Simulation summary

Al2Ni2PtRu (110) surface [P4mm], 5.9 Å film; PBEsol; vacuum work function 4.98 eV
RuSiTi [Pnma]; r2SCAN; lattice constant a 6.121 Å; unit cell dimension b 3.976 Å; unit cell dimension c 7.111 Å
marcasite-type NiSe2 (100) surface, 7.3 Å film; MACE-MPA-0 (machine-learned potential); surface energy γ 0.68 J/m2
YAu4Zn3 [R-3m], (10-10) surface, 6.4 Å film; LDA (remark: doubtful: it includes the strain energy of another functional's geometry); surface energy γ 1.43 J/m2
Al3Fe4V [P4/mmm], neutral missing iron atom (8-fold site), 32-atom cell, from the pure elements; r2SCAN (remark: doubtful); E_form 0.07 eV
Al2GaN3 [I-4m2]; HSE06; lattice constant a 3.121 Å; unit cell dimension c 13.20 Å; mass density 4.280 g cm⁻³; mean nearest-neighbour distance 1.900 Å; separation of the closest pair of atoms 1.890 Å
O5SbTa [Pmc21]; PBEsol; effective mass of electrons 0.47 mₑ
Y3Ru4Bi [C2/m]; WC; electronic DOS in a window of about ±0.4 eV centered on the Fermi energy 0.699 states/eV per atom
Br3Cl3Ti2 [P-62m], neutral chlorine interstitial, 24-atom cell, from the pure elements; HSE06+D3(BJ) (remark: doubtful: it includes the strain energy of another functional's geometry); E_form 0.79 eV
HfSnS4 [Pmc21], sheet, 2 layers; TASK; ionization energy 7.08 eV
Cu2PtRh (11-20) surface [R3m], 8.0 Å film; r2SCAN (remark: doubtful); electronic DOS in a window of about ±0.2 eV centered on the Fermi energy 1.185 states/eV per atom
AlGa4P4Sb (010) surface [Cm], 3.9 Å film; HISS+SOC; electron affinity (EA) 3.44 eV